Formula  Symmetry  System  Method  Remark  Result
Mg3HfTi2Zr3Pd3  Cmm2  -  HSE06  -  density of states within about 0.4 eV of the Fermi level 0.470 states/eV per atom; energy of mixing from MgHfZrPd and MgTiZrPd in the P4mm structure 13.05 meV/atom
SnTi2AsTe2  #115  -  r2SCAN+D3(BJ)  -  density of states within about 0.4 eV of the Fermi level 0.581 states/eV per atom; highest zone-centre vibration of the computed cell 262.9 cm⁻¹
Ta3AlC2  P63/mmc  +1.5% uniaxial strain along [0001]  r²SCAN  -  density of states within about 0.4 eV of the Fermi level 0.162 states/eV per atom; energy relative to the unstrained cell 3.049 meV/atom; uniaxial stress, positive in tension 5.043 GPa
Zr3PtSe8 (zirconium platinum selenide)  #164  at 6 GPa  r2SCAN+rVV10  -  density of states within about 0.4 eV of the Fermi level 0.168 states/eV per atom
In2Ge2ScGaSe6  #5  -  LDA  -  density of states within about 0.4 eV of the Fermi level 0.263 states/eV per atom
WTiMo2Te8 (tungsten titanium molybdenum telluride)  #25  at 0.5 GPa  r2SCAN+rVV10  -  density of states within about 0.4 eV of the Fermi level 0.429 states/eV per atom
intermetallic TiV3Rh2Pt2  #69  -  HSE06  -  density of states within about 0.4 eV of the Fermi level 0.702 states/eV per atom; highest zone-centre vibration of the computed cell 305.1 cm⁻¹; energy of mixing from V2RhPt and Ti2RhPt in the P4/mmm structure 20.75 meV/atom
BaMgGe (barium magnesium germanide)  #129  -  SG4  -  density of states within about 0.4 eV of the Fermi level 0.191 states/eV per atom
Sn5Si7  Cm  at 3 GPa  LDA  -  density of states within about 0.4 eV of the Fermi level 0.142 states/eV per atom
A15 Nb3Te  -  -  HSE06  -  density of states within about 0.4 eV of the Fermi level 0.437 states/eV per atom
SiGe  #45  -  TPSS  -  density of states within about 0.4 eV of the Fermi level 0.171 states/eV per atom
Zr3TaV4Ge4 (zirconium tantalum vanadium germanide)  #107  -  HSE06  -  density of states within about 0.4 eV of the Fermi level 0.323 states/eV per atom; shear modulus (Hill average) 87.17 GPa; Young's modulus (Hill average) 224.2 GPa; elastic constant C11 389.0 GPa; elastic constant C12 36.79 GPa; elastic constant C13 94.16 GPa
TiGe  Cmcm  -  r²SCAN  -  density of states within about 0.4 eV of the Fermi level 0.470 states/eV per atom; highest zone-centre vibration of the computed cell 308.0 cm⁻¹
Y4Hf3ZrSb4 (yttrium hafnium zirconium antimonide)  #12  -  MS-PBEl  -  density of states within about 0.4 eV of the Fermi level 0.914 states/eV per atom
intermetallic PdPt2Cu  #123  -  r²SCAN  doubtful  density of states within about 0.4 eV of the Fermi level 0.873 states/eV per atom; energy of mixing from Pd3Cu and Pt3Cu in the Pm-3m structure -0.813 meV/atom
Mg3CdRh4Ge2 (magnesium cadmium rhodium germanide)  #8  -  PBEsol  -  density of states within about 0.4 eV of the Fermi level 0.428 states/eV per atom; shear modulus (Hill average) 44.90 GPa; Young's modulus (Hill average) 119.0 GPa; highest zone-centre vibration of the computed cell 324.0 cm⁻¹; Poisson's ratio (Hill average) 0.325; longitudinal speed of sound in a polycrystal 4.860 km/s
intermetallic Ti2Au2InGa3  #69  -  LDA  -  density of states within about 0.4 eV of the Fermi level 0.505 states/eV per atom
Mn4Rh4Bi3Sb  P-43m  -  AM05  -  density of states within about 0.4 eV of the Fermi level 0.720 states/eV per atom; spin polarisation near the Fermi level 4.01 %; largest spin moment on one atom 3.758 μB
Ge5C  #4  +4.5% uniaxial strain along [010], other dimensions held  PBEsol  -  density of states within about 0.4 eV of the Fermi level 0.328 states/eV per atom
Re2Ta2S7Se  #156  -  r2SCAN+D3(BJ)  -  density of states within about 0.4 eV of the Fermi level 0.527 states/eV per atom; spin polarisation near the Fermi level 11.90 %; largest spin moment on one atom 0.650 μB
Y6LuScO2 (yttrium lutetium scandium oxide)  #225  -  rVV10  -  density of states within about 0.4 eV of the Fermi level 1.169 states/eV per atom; energy of mixing from Y3ScO and Y3LuO in the Pm-3m structure 1.044 meV/atom
intermetallic Nb2MoRu9  #164  -  WC  -  density of states within about 0.4 eV of the Fermi level 1.065 states/eV per atom
In4Au4BiSb3 (indium gold bismuth antimonide)  #215  on the lattice of In4Ni4BiSb3  HSE06  -  density of states within about 0.4 eV of the Fermi level 0.394 states/eV per atom
intermetallic W4Nb7Mo  #139  -  BEEF-vdW  -  density of states within about 0.4 eV of the Fermi level 0.871 states/eV per atom
GaPtMgCaO6  #146  -  r2SCAN+D3(BJ)-ATM  -  density of states within about 0.4 eV of the Fermi level 0.461 states/eV per atom; energy of mixing from Mg2PtGaO6 and Ca2PtGaO6 in the R3 structure 46.71 meV/atom
Cu3Au3Ti2ZrHf3  #35  -1.2% uniaxial strain along [001]  MGGAC  -  density of states within about 0.4 eV of the Fermi level 0.495 states/eV per atom
Ru3ZnSi2 (ruthenium zinc silicide)  #123  -  r2SCAN+SOC  -  density of states within about 0.4 eV of the Fermi level 0.528 states/eV per atom
intermetallic Ni5PtCo2  #139  -  r²SCAN  -  density of states within about 0.4 eV of the Fermi level 0.946 states/eV per atom; spin polarisation near the Fermi level -70.42 %; highest zone-centre vibration of the computed cell 296.8 cm⁻¹; largest spin moment on one atom 2.008 μB; energy of mixing from Ni3Co and Pt3Co in the Pm-3m structure -10.09 meV/atom
Zr2InAl  P4/mmm  -  r²SCAN  -  density of states within about 0.4 eV of the Fermi level 0.622 states/eV per atom
intermetallic CrMo2Pd6Zn3  #65  -  PBEsol  not the ground state  density of states within about 0.4 eV of the Fermi level 0.600 states/eV per atom; spin polarisation near the Fermi level 24.89 %; shear modulus (Hill average) 85.93 GPa; Young's modulus (Hill average) 223.1 GPa; largest spin moment on one atom 2.784 μB; Poisson's ratio (Hill average) 0.298
LaCo2BSi  I4mm  -  rev-vdW-DF2  -  density of states within about 0.4 eV of the Fermi level 0.581 states/eV per atom
TiNb2N3 (titanium niobium nitride)  #194  -  PBEsol  -  density of states within about 0.4 eV of the Fermi level 0.356 states/eV per atom; shear modulus (Hill average) 186.0 GPa; Young's modulus (Hill average) 468.3 GPa; elastic constant C11 598.8 GPa; elastic constant C12 201.1 GPa; elastic constant C13 161.6 GPa